TaNb7N8 in Fmm2, neutral N vacancy (site 3 of 3), 32-atom cell, from the pure elements by PBEsol -> defect formation energy 4.9 eV
Bi3SbTe6, Pb substituting for Bi (site 1 of 3) in a sheet, 1 in 6 by PBEsol+D3(BJ) (remark: doubtful: it includes the strain energy of another functional's geometry) -> substitution energy 0.4 eV